First-principles data

NaTl₂LaF₆ in C2/c, No. 15 by r²SCAN+rVV10 -> K0 33 GPa
CaTa₂O₅Cl₂ in I4/mmm, No. 139 by r²SCAN+rVV10 -> K0 57 GPa
lithium hexafluoroantimonate in R3̄, No. 148 by r²SCAN+rVV10 -> K0 27 GPa
post-perovskite manganese sesquioxide by r²SCAN+U -> K0 191 GPa; vs measured: Mn2O3 (phase not stated): bulk modulus 169.1 GPa
NaCoGeO₄ in P1̄, No. 2, non-spin-polarized by DFT (r2SCAN) -> K0 105 GPa
Li₃TaS₄ in P6₃mc, No. 186 by DFT (r2SCAN) -> K0 21 GPa
Li₃Ni₄IrGa₂ in R3̄m, No. 166 by DFT (r2SCAN) -> K0 138 GPa
TiAl2Si in I-4m2 by DFT (r2SCAN) -> K0 127 GPa
Zr₂BeN in Cmcm, No. 63 by DFT (r2SCAN) -> K0 166 GPa
FeB-type hafnium monosilicide by DFT (PBE) -> K0 150 GPa
NaHg₄As₃ in R3̄m, No. 166 by DFT (r2SCAN) -> K0 41 GPa
sodium hydroxide in Pnma, No. 62 by DFT (PBE) -> K0 17 GPa
LiUO₃ in Cmcm, No. 63 by DFT (r2SCAN) -> K0 169 GPa
Lu₃BiO₄Cl₄ in P4mm, No. 99 by r²SCAN+rVV10 -> K0 74 GPa
SmMnCoSiC in C2/m, No. 12 by DFT (PBEsol) -> K0 174 GPa
β-BaZn₂As₂ in I4/mmm, No. 139 by DFT (r2SCAN) -> K0 55 GPa